With optB88-vdW, we obtain for Pd3InSn2Sb6 [R-3] an average DOS within approximately ±0.4 eV of the Fermi level of 0.529 states/eV per atom.

Calculations on h-boron nitride (under uniaxial strain of -3.6% in the [1-100] direction, other dimensions fixed) with r2SCAN+rVV10 yield a calculated band gap Eg of 4.27 eV. In the lab, unstrained BN (hexagonal, P63/mmc) shows a band gap of 6.0 eV (direct).

Calculations on LaOS2Sc [P4/nmm] with revPBE0 yield a strong-absorption onset (α = 10 μm⁻¹) of 3.988 eV, a reflectivity R(λ = 589 nm) of 17.73 %, a n at 589 nm of 2.454, an imaginary part of the refractive index at 589 nm of 0.014, a n at 193 nm of 2.394 and an imaginary part of the refractive index at 193 nm of 1.162.

Calculations on AlFe2O6Sc [P4/mmm] with DFT-PBEsol yield an average DOS within approximately ±0.2 eV of the Fermi level of 0.472 states/eV per atom, a spin polarisation in the vicinity of the Fermi level of -36.60 % and a maximum local spin moment of 2.184 Bohr magnetons.

Calculations on MnO6Pb2Pt [R-3] with DFT-PBEsol yield an average DOS within approximately ±0.2 eV of the Fermi level of 0.233 states/eV per atom, a spin polarisation in the vicinity of the Fermi level of 64.31 % and a maximum local spin moment of 2.827 Bohr magnetons.

With SevenNet-l3i5 (machine-learned potential), we obtain for AuNi4RuSi6 [Pmm2] a K0 of 155 GPa.

With PET-MAD-S 1.6+D3(BJ) (machine-learned potential), we obtain for CuSc3Se7Si [P63] an E_form of -1.31 eV atom⁻¹.

With DFT (LDA), we obtain for FeGaMn2N [P4/mmm] (remark: doubtful: it includes the strain energy of another functional's geometry) an E_form of -0.17 eV atom⁻¹.

With hybrid DFT (HSE06), we obtain for Mg2S2SeZn [Cmc21] a calculated direct band gap of 3.850 eV.

With DFT (r2SCAN), we obtain for AlInMgS2Te2 [C2] (in the unit cell of CdAlInS2Te2) a CBM effective mass of 0.27 m₀.

Calculations on Pu2O2S [P-3m1] (+2.4% uniaxial strain along [0001]) with WC yield a magnetization M of 2.00 Bohr magnetons per atom.

With DFT (r2SCAN), we obtain for AgCo3NbNi [Cm] (Cm ordering, 42% unlike pairs) (remark: doubtful) a configurational energy (R3m ordering taken as zero) of 9.933 meV/atom.

With DFT (r2SCAN), we obtain for weberite-type Ag2O7Te2 (+1.5% isotropic strain within the (001) plane) a maximum first-shell bond length around silver of 2.763 Å and an out-of-plane strain ε⊥ for the (001) orientation of -1.548 %.

Calculations on HgInLaTe3 [Cmcm] with BEEF-vdW yield an E_form of -0.74 eV atom⁻¹.

With DFT-PBEsol, we obtain for BaMnO6SrZr [F-43m] (spin-parallel state) a length of lattice vector a of 7.949 Å, a density ρ of 6.178 g/cm³ and an average nearest-neighbor distance of 2.100 Å.

Calculations on CdF6Rh [P-31c] with DFT-PBEsol yield an average DOS within approximately ±0.4 eV of the Fermi level of 0.609 states/eV per atom, a spin polarisation in the vicinity of the Fermi level of -59.49 % and a maximum local spin moment of 0.663 Bohr magnetons.

With DFT (r2SCAN), we obtain for CdPb3Se4 [I4/mmm] (at 2 GPa) a cell volume per atom of 27.0 Å3/atom.

With DFT (LDA), we obtain for Ag2HfWO6 [R3] (remark: doubtful: it includes the strain energy of another functional's geometry) an E_form of -2.10 eV atom⁻¹.

Calculations on AsIrLa [I41md] (uniaxial strain ∥ [100]: -1.5%) with DFT-PBEsol (remark: doubtful: the average over energy may be far from the value at the Fermi level itself, and can even change the other way) yield an average DOS within approximately ±0.2 eV of the Fermi level of 0.566 states/eV per atom.

With DFT-PBEsol, we obtain for SiGe [I-4m2] an E_form of 0.22 eV atom⁻¹.

Calculations on Al2CuAgO4 [P-6m2] with evGW0@r2SCAN yield a calculated band gap Eg of 2.29 eV.

With DFT (r2SCAN), we obtain for Bi2CaO8Sn [Cmm2] a cell volume per atom of 13.7 Å3/atom.

Calculations on Co3Sb4Sr2 [P-4m2] with PET-OMat-S (machine-learned potential) (remark: without LO-TO splitting) yield a top zone-centre optical mode of 260 cm-1.

With DFT (LDA), we obtain for rock-salt MgS [Fm-3m] a CBM effective mass of 0.34 m₀.

With DFT (r2SCAN), we obtain for Cu2Ti [Cmcm] a cell volume per atom of 13.3 Å3/atom.

With HISS, we obtain for Fe2ZnGa [I4/mmm] a calculated band gap Eg of 0.00 eV.

With hybrid DFT (HSE06), we obtain for Cs3K3Bi2 [P3m1] (on the lattice of Cs3Rb3Bi2) a calculated direct band gap of 0.400 eV.

Calculations on Pt2Ni [Immm] (no spin) with r2SCAN-L yield a calculated band gap Eg of 0.00 eV.

With PET-OMat-S (machine-learned potential), we obtain for Lu3RhO [R-3c] a cell volume per atom of 18.8 Å3/atom.

Calculations on HfAl2F8 [C2/m] (-2% biaxial strain in the (010) plane) with hybrid DFT (HSE06) yield a length of lattice vector a of 8.247 Å, a unit-cell edge length b of 6.883 Å, a c lattice constant of 5.072 Å, a density ρ of 4.435 g/cm³, an average nearest-neighbor distance of 1.910 Å and a smallest first-neighbour distance of hafnium of 1.977 Å.

With hybrid DFT (HSE06), we obtain for La2NP [P4/nmm] (remark: doubtful: it includes the strain energy of another functional's geometry) an E_form of -1.47 eV atom⁻¹.

Calculations on Be2Cd2Se3Te [C2] with DFT (r2SCAN) yield a shear sound speed (polycrystalline) of 2.294 km/s and a Debye characteristic temperature from elastic data of 265.7 K.